As<sub>2</sub>S<sub>2</sub>Se (space group R-3m, No. 166); HSE06+D3; calculated lowest direct bandgap: 1.460 eV; direction-averaged hole mass m<sub>h</sub> (harmonic mean): 0.544 m_0
CsZnP (space group P-6m2, No. 187), -2.4% [1-100] uniaxial strain, lateral dimensions fixed; HSE06; calculated lowest direct bandgap: 1.419 eV; direction-averaged hole mass m<sub>h</sub> (harmonic mean): 0.283 m_0; strain energy E<sub>s</sub>: 5.142 meV per atom; uniaxial stress (tension positive): -2.447 GPa
Zr<sub>2</sub>SSe<sub>3</sub>, two-dimensional (2D) nanosheet; r2SCAN; calculated lowest direct bandgap: 1.001 eV
Pb<sub>2</sub>CdO<sub>2</sub>I<sub>2</sub> (space group C2/m, No. 12); rVV10; calculated lowest direct bandgap: 2.308 eV
SrTa<sub>4</sub>O<sub>11</sub> (space group P6<sub>3</sub>22, No. 182); HSE03; calculated lowest direct bandgap: 4.921 eV
Cs<sub>3</sub>Na<sub>3</sub>P<sub>2</sub> (space group P3m1, No. 156); HSE06; calculated lowest direct bandgap: 0.202 eV
4H-zinc sulphide, +1% isotropic strain within the (11-20) plane; GW (G0W0@r2SCAN); calculated lowest direct bandgap: 3.406 eV; optical transition energy (median): 7.628 eV; vs experiment: unstrained ZnS (4H, P63mc): band gap 3.85 eV
Rb<sub>2</sub>Hg<sub>3</sub>Ti<sub>2</sub>S<sub>8</sub> (space group P-1, No. 2); MS0; calculated lowest direct bandgap: 2.285 eV